DFT results

Task: estimate the PBEsol+D3(BJ) result for F₆Rb₃Sb in R3, no. 146 (biaxial ε∥ = +1%, (0001) plane).
Answer: computed smallest direct gap 4.465 eV

Task: estimate the HSE06+D3(BJ) result for C₁₀H₁₀Br₂N₂ in P-1, no. 2 (at a pressure of 2 GPa).
Answer: mean electron effective mass 1.69 m_e